crystal, symmetry, case, theory, remark, result, experiment
CdZn₄O₅, Cm, "neutral V_Zn defect (site 3 of 4), 30-atom supercell, referenced to the pure elements", DFT (LDA), doubtful: it includes the strain energy of another functional's geometry, defect formation energy 6.2 eV, -
Mg2Zn3S5, Cm, "neutral Zn vacancy (site 2 of 3), 30-atom cell", DFT (r2SCAN), -, average outward displacement of the defect's nearest neighbors 0.062 Å; displacement d_max of the most displaced host atom 0.141 Å, -
AlSb, -, "(110) surface, 11.0 Å thick film", PET-OMAD-S (machine-learned potential), -, surface energy γ 0.6 J/m², -
In₂GaSe₄, P3m1, "freestanding sheet, 1L", optB88-vdW, -, enthalpy of formation -0.5 eV per atom, -
MoW3S8, Imm2, "neutral W vacancy (site 2 of 2), 24-atom cell, from the pure elements", PBE+D3(BJ), -, defect formation energy 6.2 eV, -
thortveitite-type Cu₂P₂O₇, -, -, DFT-PBE, -, magnetization M 0.2 μB/atom, -
Al₂PAs, R3m, "(112̄0) surface, 7.9 Å thick film", WC, doubtful: it includes the strain energy of another functional's geometry, surface energy γ 0.9 J/m², -
Na₃SbO₄, P2/c, -, LAK, -, conduction-band effective mass 0.39 m₀, -
gamma-Ta₅Si₃, -, "neutral V_Si defect, 32-atom cell, Ta-rich growth conditions", MACE-MPA-0 (machine-learned potential), -, defect formation energy 1.7 eV, -
SiO2, -, "(001) film, about 9 Å thick, with Se for the outermost O", PBE+D4, -, EA 4.1 eV, -
scheelite-type BaWO₄, -, "(001) surface, 6.5 Å thick film", HSE06@PBE, -, IP 8.1 eV, -
InCu₃O₂, P2, "(100) surface, 13.6 Å thick film", DFT-PBEsol, -, surface energy γ 0.5 J/m², -
RbYCdAs₂, Cmc2₁, -, DFT-PBEsol, -, enthalpy of formation -0.7 eV per atom, -
MgZnO₂, P3m1, "(112̄0) surface, 4.9 Å thick film", HSE06+D3(BJ), -, calculated E_gap 3.8 eV, Mg0.5Zn0.5O (alloy): band gap = 4.5 eV (film)
Ta₃CN₂, R32, -, MACE-MPA-0 (machine-learned potential), -, cell volume per atom 11 Å³/atom, -
stage-1 LiC₆, -, "(101̄0) surface, 14.9 Å thick film", DFT (r2SCAN), -, D(E) averaged from about 0.2 eV below to about 0.2 eV above E_F 0.235 states/eV per atom, -